Simulation summary

Crystal & Symmetry & Case & Functional & Remark & Result \\
\hline
InGa4Al3Sb8 & Cm & Se at the Sb position (Se_Sb) (site 2 of 8), 1/24 substitution & DFT-HSE06 & - & calculated widest gap near the Fermi level 0.675 eV; calculated gap between filled and empty levels 0.000 eV \\
WTiO4 & I41md & (110) surface, 9.5 Å film & DFT-r2SCAN & - & density of states within about 0.2 eV of the Fermi level 0.471 states/eV per atom \\
SrAuBi2 & - & (100)-oriented film, slab thickness of about 7 Å, indexed in the ordered cell, Sr atoms nearest the surface replaced with Eu & DFT-PBEsol & doubtful & density of states within about 0.2 eV of the Fermi level 0.787 states/eV per atom \\
NpAsTe & P4/nmm & - & DFT-HSE06 & - & net moment 1.15 μB per atom \\
Y2PtIn & P4/mmm & - & DFT-PBEsol & - & bulk modulus 82 GPa \\
Ca2AgN & Cmcm & neutral N vacancy, 32-atom cell & DFT-r2SCAN & - & mean outward shift of the defect site's first shell of neighbours 0.194 Å; largest shift of a host atom 0.456 Å \\
Ag3GaTe4 & I-42m & P substituting for Te, 1 in 16 & HSE12 & - & density of states within about 0.4 eV of the Fermi level 0.494 states/eV per atom \\
SrRuP2O8 & C2/m & As substituting for P, 1 in 6 & DFT (LDA) & - & net spin moment of the cell 6 μB; largest spin moment on one atom 1.320 μB \\